Simulation summary

Compound, Space group, System, Theory, Remark, Result, expt.
Sr2IrAuC, "P4/mmm, tetragonal", "P_C center, 1 of 6 replaced", r2SCAN+SOC, doubtful: it includes the strain energy of another functional's geometry, substitution energy E_sub -0.94 eV, -
Hf2CoAl8, P4/mmm, "neutral Al vacancy (site 3 of 3), 33-atom cell", r2SCAN+SOC, -, DOS within ~0.4 eV of EF 0.347 states/eV per atom, -
BeGePAs, I212121, "neutral Be-on-As antisite, 64-atom cell", DD-r2SCANH, -, total magnetization of the cell 1 μB; maximum site-projected spin moment 0.171 μB, -
Fe2Co2PtNi3, "Pmm2, orthorhombic", "V_Pt⁰ center, 32-atom cell, chemical potentials of the pure elements", PET-OMat-S (machine-learned potential), -, energy of formation 2.15 eV, -
CsCdAs, -, "thin film exposing the (100) face, film thickness ~9 Å, plane indexed on the ordered lattice, P replacing the outermost As atoms", HISS, -, EA 1.95 eV, -
Hf5N4 (100) surface, "I4/m, tetragonal", 14.2 Å thin film, GGA-PBEsol, -, computed E_gap 0.00 eV, -
Sc4RhInGa2 (11-20) surface, "R-3m, rhombohedral", 4.7 Å thin film, HSE, doubtful: it includes the strain energy of another functional's geometry, surface formation energy 1.10 J/m2, -
rutile GeO2, P42/mnm, -, r2SCANh, -, computed largest gap near EF 3.558 eV; computed gap between the highest occupied and lowest unoccupied levels 3.558 eV, "optical gap = 5.35 eV (rutile, direct-allowed transition)"
Y3Co2 (0001) surface, "P-3m1, trigonal", 11.6 Å thin film, LDA, doubtful: it includes the strain energy of another functional's geometry, surface formation energy 0.93 J/m2, -
ordered Cd0.8Zn0.2Te (100) surface, "I-4, tetragonal", 10.1 Å thin film, HSE, -, surface formation energy 0.49 J/m2, -
HfSnPtSe6, -, "Se_Pt⁰ center in a sheet, 36-atom supercell", r²SCAN, -, EA 5.05 eV, -
HfAsO4F, "C2/m, monoclinic", "Cl_O center (site 1 of 3), 1 of 16 replaced", MACE-MPA-0 (machine-learned potential), -, substitution energy E_sub 2.59 eV, -